compound; space group; case; functional; remark; result; experiment
tetragonal KBa2VO5; I4/mcm; -; r2SCAN; -; calculated VBM–CBM gap 1.9 eV; -
trigonal Y2PtTe2; P-3m1; -; HSE06; -; calculated VBM–CBM gap 0.1 eV; -
rhombohedral KBa7Bi3Te3; R3; (3-2-12) slab; r2SCAN+rVV10; may be polar; surface formation energy 0.6 J m-2; -
CuIr8O18; P2/m; -; r2SCAN; -; "ρ 10.09 g cm⁻³; formation energy ΔEcp relative to the most competing phases 43 meV per atom; atomisation energy per atom 5.02 eV atom⁻¹; Fermi-level density of states 0.43 per eV per atom"; -
hexagonal Hf3Nb2Si3; P6_3/mcm; (10-11) slab; r2SCAN; -; surface formation energy 2.4 J m-2; -
tetragonal CdBeO2; I-42d; -; G0W0 from r2SCAN (with r2SCAN's spin-orbit coupling added); -; "calculated spin-orbit-corrected G0W0 minimum direct gap 3.49 eV; calculated energy difference between the lowest direct and fundamental quasiparticle gaps (G₀W₀ including spin–orbit coupling) 0.12 eV"; -
zinc-blende manganese telluride; -; (110) slab; r2SCAN+rVV10; -; surface formation energy 0.5 J m-2; -
tetragonal V8MnAl; P4/m; -; r2SCAN; -; "maximum atomic magnetic moment μ_max 2.67 μ_B; volume magnetization μ0M 0.00 T; absolute DOS spin polarization at EF 0.00 %; ferromagnetic stabilization energy relative to the lowest competing magnetic order -11 meV per magnetic atom"; -
tetragonal SmRh2Ge2; P4/nmm; -; r2SCAN; -; "shear modulus of elasticity 47 GPa; Young modulus 129 GPa"; -
TiO2; Pnnm; -; r2SCAN; -; enthalpy of formation -3.2 eV atom⁻¹; TiO2 (rutile, P42/mnm): formation enthalpy -218 kcal/mol (298 K)
trigonal Na2Pt(OH)6 (sodium hexahydroxyplatinate); P-3; -; r2SCAN+rVV10; -; exfoliation energy 35.0 meV/Å²; -
monoclinic W2ReRh3; P2_1/m; -; r2SCAN, from the Fermi surface; -; mean intraband plasma frequency 5.29 eV; -
orthorhombic Hf2Si2AsTe; Pmma; -; r2SCAN; -; atomic volume 19 Å³/atom; -
spinel lithium molybdate; -; -; DD-r2SCANH with spin-orbit coupling; -; DD-r2SCANH minimum direct gap minus fundamental gap 0.05 eV; -
tetragonal Ca2NF (calcium nitride fluoride); I4_1/amd; -; HSE06; -; atomic volume 15 Å³/atom; -
trigonal Sb2S3 (antimony trisulfide); P-3m1; -; HSE06+D3; -; "calculated Eg^dir 0.72 eV; calculated electronic band gap Eg with SOC included 0.62 eV; ρ 4.80 g cm⁻³; formation energy ΔEcp relative to the most competing phases 93 meV per atom"; "Sb2S3 (Pnma): smallest direct gap 1.72 eV (single crystal, direct, optical absorption); Sb2S3 (antimonite, Pnma): band gap 1.7 eV; Sb2S3 (stibnite, Pnma): density 4.63 g/cm³ (calculated from X-ray cell)"
monoclinic Sr10Ni5O19; C2/m; -; r2SCAN; -; "ρ 5.51 g cm⁻³; formation energy ΔEcp relative to the most competing phases 32 meV per atom; atomisation energy per atom 5.05 eV atom⁻¹"; -
trigonal Li2AcInSe4; P3_121; -; DD-RSH-CAM with spin-orbit coupling; -; calculated smallest vertical gap relative to the band gap Eg, both from DD-RSH-CAM 0.00 eV; -
orthorhombic LaNiSn2; Cmcm; (010) slab, slab: large; r2SCAN; -; "ΔE_H* (r2SCAN) -0.23 eV; E_ads of CO (r2SCAN) -0.75 eV; difference in adsorption energy (H minus CO) at the r2SCAN level 0.51 eV"; -
orthorhombic PdTaO4; Cmmm; -; r2SCAN; -; atomic volume 12 Å³/atom; -
ScHf3N4; P-3m1; -; r2SCAN; -; calculated VBM–CBM gap 0.0 eV; -
orthorhombic magnesium silicon nitride; Pna2_1; neutral vacancy on the nitrogen sublattice; r2SCAN; -; change in net spin moment caused by a single vacancy 1 μ_B; -
tetragonal LaNiSi; I4_1md; -; r2SCAN; -; magnetization M 0.0 μB/atom; -
rhombohedral CsTaF6 (cesium hexafluorotantalate); R-3; -; HSE06; -; "calculated Eg^dir 8.72 eV; calculated electronic band gap Eg with SOC included 8.53 eV"; -